Ba3MoO9Y2 (No. 71) was studied in HSE06 hybrid DFT, where its theoretical electronic band gap equals 2.8 eV. ordered MgSe0.5S0.5 (No. 166) was studied in evGW0, where its theoretical electronic band gap equals 4.0 eV.